Calculated properties

crystal & symmetry & system & functional & remark & result \\
\hline
monoclinic HfO2 & P21/c, #14 & Al_Hf–H_i complex, lowest formation energy configuration for each q & hybrid DFT (HSE06) & not checked against measurements & minimum principal component of the elastic dipole tensor for q = 0 (positive = expansive) -10.8 eV; middle principal value of the elastic dipole tensor P_ij at q = 0 (positive = expands the crystal) -4.0 eV; elastic dipole tensor, max. principal value (q = 0, > 0 for expansion) 1.6 eV \\
4H-SiC & - & point defect Ti_i, lowest formation energy configuration for each q & DD-r²SCAN & the spin is unsure; not checked against measurements & minimum principal component of the elastic dipole tensor for q = 0 (positive = expansive) 6.8 eV; middle principal value of the elastic dipole tensor P_ij at q = 0 (positive = expands the crystal) 20.3 eV; elastic dipole tensor, max. principal value (q = 0, > 0 for expansion) 29.3 eV \\
cubic Y2O3 & - & point defect Cl_O, lowest formation energy configuration for each q & DD-r²SCAN & the supercell may bias an open shell's anisotropy; not checked against measurements & minimum principal component of the elastic dipole tensor for q = 0 (positive = expansive) 8.3 eV; middle principal value of the elastic dipole tensor P_ij at q = 0 (positive = expands the crystal) 11.9 eV; elastic dipole tensor, max. principal value (q = 0, > 0 for expansion) 20.3 eV \\
wurtzite AlN & P63mc & Zn on Al's site next to a vacancy of Al, in the lowest form on its migration path & DFT (r2SCAN) & the pair may not be bound; a rival form or path lies close; not checked against measurements & lowest principal value of the elastic dipole tensor for q = -4, E_F = E_VBM (positive = expansive) -11.7 eV; intermediate principal value of the force dipole tensor (elastic dipole, positive for dilation of the crystal) in the -4 charge state, E_F at the valence band top 32.6 eV; P_max(q = -4, E_F = E_VBM), largest eigenvalue of the elastic dipole tensor (positive = expansion) 32.9 eV \\
gallium nitride GaN & - & Va_Ga–H_i complex, lowest formation energy configuration for each q & hybrid DFT (HSE06) & the spin is unsure; not checked against measurements & minimum principal component of the elastic dipole tensor for q = 0 (positive = expansive) 3.6 eV; middle principal value of the elastic dipole tensor P_ij at q = 0 (positive = expands the crystal) 3.8 eV; elastic dipole tensor, max. principal value (q = 0, > 0 for expansion) 4.5 eV \\
Si & - & Al_Si–B_Si complex, lowest formation energy configuration for each q & DD-r²SCAN & the pair may not be bound & lowest principal value of the elastic dipole tensor for q = -2, E_F = E_VBM (positive = expansive) -8.2 eV; intermediate principal value of the force dipole tensor (elastic dipole, positive for dilation of the crystal) in the -2 charge state, E_F at the valence band top -8.2 eV; P_max(q = -2, E_F = E_VBM), largest eigenvalue of the elastic dipole tensor (positive = expansion) -7.3 eV \\
hexagonal La2O3 & P-3m1 & Co on La's site, in its lowest form at each charge & DFT (r2SCAN) & the supercell may bias an open shell's anisotropy; not checked against measurements & lowest principal value of the elastic dipole tensor for q = -1, E_F = E_VBM (positive = expansive) -5.1 eV; intermediate principal value of the force dipole tensor (elastic dipole, positive for dilation of the crystal) in the -1 charge state, E_F at the valence band top -4.9 eV; P_max(q = -1, E_F = E_VBM), largest eigenvalue of the elastic dipole tensor (positive = expansion) -0.7 eV \\
indium gallium zinc oxide InGaZnO4 & P2/m, #10 & point defect N_i, ordered cation arrangement, most stable configuration along its hopping path & DFT (PBEsol) & a rival form or path lies close; not checked against measurements & lowest principal value of the elastic dipole tensor for q = -1, E_F = E_VBM (positive = expansive) 2.6 eV; intermediate principal value of the force dipole tensor (elastic dipole, positive for dilation of the crystal) in the -1 charge state, E_F at the valence band top 11.3 eV; P_max(q = -1, E_F = E_VBM), largest eigenvalue of the elastic dipole tensor (positive = expansion) 20.5 eV \\